HSE06 on r2SCAN+rVV10 geometries predicts that a bilayer of GaSe-type Ga2SSe (S-Ga-Ga-Se from the bottom) on PtSe2 in AbC BaaB stacking (bottom-up stacking notation, uppercase anions, strained into a commensurate 1×1 cell) (remark: not checked against measurements) has a calculated band gap of 1.94 eV.
HSE06-D3(BJ)//r2SCAN+rVV10 gives the ligand transfer F* + SiCl4 → Cl* + SiFCl3, which hands Cl to a top Al atom (originally bonded to 5 F; already with 1 Cl in place of as many F) on α-AlF3(01-12) at the pentacoordinated surface site (1.92 nm² slab cell) (remark: not checked against measurements; other bonds change too) an energy change from the separated reactants to the products as adsorbed, desorption not included of -0.12 eV.
HSE06 on r2SCAN geometries predicts that an In atom (bonded to 5 O; 3.53 Å from the defect) at an O vacancy (charge 0; the missing O was bonded to 1 Ga and 2 Zn; nearest metals Ga at 1.4 Å, Zn at 1.5 Å, Zn at 2.1 Å, Zn at 3.1 Å and In at 3.5 Å) in amorphous multicomponent oxide with In, Ga and Zn cations in a mole ratio of 2:1:3 (remark: such values missed their lab check, which had only other elements; a learned potential made the glass) has a ¹¹⁵In quadrupolar coupling constant C_Q of -306 MHz.
HSE06-D3(BJ)//r2SCAN+rVV10 with a ωB97M-V cluster correction predicts that the reaction O-SiCl3* + N2H4 → O-SiCl2(NHNH2)* + HCl (co-reactant's ligand exchange; following O-H* + SiCl4 → O-SiCl3* + HCl; the grafted Si is bonded to one O of the surface) on α-cristobalite SiO2(101) with 4.9 single silanols per nm² (1.63 nm² cell) (remark: not checked against measurements) has an E_ads before reaction (negative = bound) of -0.99 eV, an energy of reaction ΔEr (reactants and products both separated) of 0.04 eV, a net energy change for adsorption plus surface reaction, starting from separated reactants and excluding product desorption of -0.33 eV and a desorption energy of the gaseous byproduct of 0.37 eV.